Calculated properties

rev-vdW-DF2 predicts that MoO(OH)Br2 on the Si-terminated (110) surface of Mo5Si3 (remark: some starts fell apart, so it may be short-lived) has a shortest bond from adsorbate Mo to surface Si of 2.45 Å, a shortest bond from adsorbate Mo to surface Mo of 2.89 Å, a shortest bond from adsorbate Br to surface Mo of 2.64 Å, a shortest bond from adsorbate O to surface Si of 1.75 Å, a shortest bond from adsorbate O to surface Mo of 1.99 Å and a longest Mo-Br bond length within the adsorbate of 2.93 Å.